DFT results

- kesterite Cu2ZnSnS4, Se_Sn, sublattice concentration 1/5: Hartree-Fock computed maximum gap around the Fermi energy 6.696 eV, computed energy separation between the highest filled and lowest empty states 6.696 eV
- Ba2SrB2O6 (C2/m), neutral Li_i, 33-atom supercell: r²SCAN+D4 computed maximum gap around the Fermi energy 3.417 eV, computed energy separation between the highest filled and lowest empty states 0.225 eV
- Hf2SnSe6, two-dimensional (2D) nanosheet: HSE06 computed maximum gap around the Fermi energy 0.903 eV, computed energy separation between the highest filled and lowest empty states 0.903 eV
- SrSc2Te4 (P2_1/m): PBE0-1/3 computed maximum gap around the Fermi energy 1.871 eV, computed energy separation between the highest filled and lowest empty states 1.871 eV
- Y3CuGeS7 (P6_3), Cl_S (site 2 of 3), sublattice concentration 1/28: r²SCAN computed maximum gap around the Fermi energy 0.854 eV, computed energy separation between the highest filled and lowest empty states 0.707 eV; vs observed: undoped Y3CuGeS7 (hexagonal, P63): band gap 2.12 eV (approximate)
- K3TaSe2Po2 (Fmm2), W_Ta, sublattice concentration 1/4: PBEsol (remark: doubtful: the cell isn't fully relaxed) computed maximum gap around the Fermi energy 0.848 eV, computed energy separation between the highest filled and lowest empty states 0.000 eV
- Cu3NbS3Se (R3m), As_Se, sublattice concentration 1/4: HSE06 computed maximum gap around the Fermi energy 2.156 eV, computed energy separation between the highest filled and lowest empty states 0.000 eV
- K2Sn2S5 (C2/c), neutral V_S (site 2 of 3), 36-atom supercell: RS-DDH computed maximum gap around the Fermi energy 2.204 eV, computed energy separation between the highest filled and lowest empty states 2.204 eV; vs observed: undoped K2Sn2S5 (monoclinic, C2/c): band gap 2.36 eV
- Ti4Pt4GeSi3 (I-42m), As_Si (site 2 of 2), sublattice concentration 1/6: LAK computed maximum gap around the Fermi energy 1.135 eV, computed energy separation between the highest filled and lowest empty states 0.000 eV
- Cu2ZrSTe2 (P-1), neutral Zr-on-Cu antisite (next to 1 Cu, 2 S, 2 Te and 2 Zr), 24-atom cell: PBEsol0 (remark: doubtful: a hybrid seldom loses a moment, so this one has probably kept a false state from its start) computed maximum gap around the Fermi energy 0.460 eV, computed energy separation between the highest filled and lowest empty states 0.000 eV, total magnetic moment per cell 0.000 Bohr magnetons, largest atomic spin magnetic moment 0.005 Bohr magnetons
- chalcopyrite CuGaSe2 (I-42d), Ni_Ga, sublattice concentration 1/10: PBE0 (remark: doubtful) computed maximum gap around the Fermi energy 0.812 eV, computed energy separation between the highest filled and lowest empty states 0.812 eV; vs observed: undoped CuGaSe2 (chalcopyrite, I-42d): band gap 1.65 eV
- Sr2PtNiO6 (R-3), neutral V_Sr, 40-atom supercell: HSE06 computed maximum gap around the Fermi energy 0.543 eV, computed energy separation between the highest filled and lowest empty states 0.000 eV